First-principles data

Formula, Space group, Method, Remark, "Energy of mixing ΔE_mix (reference states: InAl₂NAs₂ and InGa₂NAs₂, both in space group Cm) [meV/atom]"
InAlGaNAs2, P1, mBEEF, doubtful: it includes the strain energy of another functional's geometry, 11.93